DFT results

Formula; Symmetry; System; Method; Remark; Surface formation energy [J/m2]
Cu8Al3; C2/m; (100) surface, 8.0 Å film; EAM (force field); -; 1.58
Mg2Sn2GeO8; C2/m; (100) surface plane, 15.0 Å slab; DFT (LDA); doubtful: it includes the strain energy of another functional's geometry; 1.07
In4GaP5; I-4m2; (100) surface, 8.2 Å film; DFT-r2SCAN; -; 0.73
Mg2IrSi2; P4/mbm; (100) surface plane, 9.3 Å slab; MS1; doubtful: it includes the strain energy of another functional's geometry; 1.66
Ir2AuZn3; P4/mmm; (110) surface plane, 4.4 Å slab; DFT-HSE06; doubtful: it includes the strain energy of another functional's geometry; 1.60
NaTl2CrCl6; P-3m1; (11-20) surface, 10.3 Å film; DFT-HSE06; -; 0.09
MnFeGe; Pmmn; (010) surface plane, 5.7 Å slab; SevenNet-l3i5 (machine-learned potential); -; 1.41
CaO2; C2/c; (010) surface plane, 5.3 Å slab; HISS; doubtful: it includes the strain energy of another functional's geometry; 1.49
ZrNbSb; Pnma; (100) surface, 3.7 Å film; MACE-MPA-0 (machine-learned potential); -; 1.72
Ru2AgCu3; Amm2; (010) surface plane, 3.8 Å slab; DFT-HSE06; doubtful: it includes the strain energy of another functional's geometry; 1.60
ordered CdS0.5Se0.5; Pmmn; (100) surface plane, 3.9 Å slab; DFT (LDA); doubtful: it includes the strain energy of another functional's geometry; 0.64
MoRu2Ni; Imm2; (100) surface, 4.1 Å film; DFT-HSE06; doubtful: it includes the strain energy of another functional's geometry; 2.74
NaMnSi2O6; C2/c; (001) surface, 10.4 Å film; HISS; doubtful: it includes the strain energy of another functional's geometry; 1.38
Hf3Co2Cu; P4/mmm; (110) surface plane, 8.9 Å slab; DFT-r2SCAN; -; 1.77
Ti3Te4; C2/m; (110) surface plane, 10.7 Å slab; DFT (LDA); -; 0.91
NaAlI4; I-4; (100) surface, 10.7 Å film; PET-OMAD-S (machine-learned potential); -; 0.01